DFT results

According to HSE06, BiTaW2O10 (space group Amm2) has a calculated energy gap of 1.84 eV.
At the r²SCAN level, EuPdZn (space group Pnma) shows a calculated energy gap of 0.00 eV.